* PdNiGeSi in Pm: DFT (PBEsol) calculated density 7.981 g/cm^3, average nearest-neighbor distance 2.354 Å, lattice parameter a 5.430 Å, cell length b 3.423 Å, cell length c 5.950 Å, lattice angle β of the conventional cell 90.03 °
* Al2SeS, sheet: r2SCAN+D3(BJ) (remark: doubtful) average electron effective mass 0.56 m_e
* BaSrHf2O6 in P4/mmm, -1.2% uniaxial strain along [001]: PET-OMAD-S (machine-learned potential) V/N 14 Å^3/atom
* AuAg3 in #166: PET-OMAD-S (machine-learned potential) E_f 0.0 eV atom⁻¹